Simulation summary

Q: What does hybrid DFT (HSE06) give for Sc on Si's site next to interstitial C in 4H-SiC in P63mc (4H polytype, charge 0, spin 1/2, on the quasi-cubic site of Si, about Cs symmetry, nucleus: Sc with 6 C at 2.09 to 2.61 Å, part of the defect, 2.34 Å from the atom with the most spin) (remark: transition-metal guests' couplings missed their lab check)?
A: The ⁴⁵Sc isotropic hfc constant is -32.7 MHz and the anisotropic hyperfine constant b of ⁴⁵Sc (A∥ = a + 2b) is 8.11 MHz.

Q: What does r2SCAN on HSE06 geometries give for the Sc_{Ga}-As_{N} associate in GaN (charge +2, spin 1, about Cs symmetry, nucleus: Sc with 4 N at 2.04 to 2.26 Å, 1 As at 2.52 Å and 3 Ga at 2.73 Å, part of the defect, 2.52 Å from the atom with the most spin) (remark: transition-metal guests' couplings missed their lab check)?
A: The ⁴⁵Sc isotropic hfc constant is -12.2 MHz and the anisotropic hyperfine constant b of ⁴⁵Sc (A∥ = a + 2b) is -1.00 MHz.

Task: estimate the hybrid DFT (HSE06) result for the Sc_{Mg}-F_{O} associate in MgO (charge 0, spin 1, about Cs symmetry, nucleus: Sc with 5 O at 2.19 to 2.26 Å and 1 F at 2.34 Å, part of the defect and with the most spin) (remark: transition-metal guests' couplings missed their lab check; the ground state is unsure; the orbital term is left out, and may be large).
Answer: ⁴⁵Sc isotropic hfc constant 75.7 MHz and anisotropic hyperfine constant b of ⁴⁵Sc (A∥ = a + 2b) -19.1 MHz

Q: What does DD-PBE0 on HSE06 geometries give for the W_{Hf}-Sc_{Hf} associate in baddeleyite-type HfO2 (charge 0, spin 1/2, about C1 symmetry, nucleus: Sc with 7 O at 2.05 to 2.31 Å, part of the defect, 3.26 Å from the atom with the most spin) (remark: transition-metal guests' couplings missed their lab check)?
A: The ⁴⁵Sc isotropic hfc constant is 9.32 MHz and the anisotropic hyperfine constant b of ⁴⁵Sc (A∥ = a + 2b) is 1.01 MHz.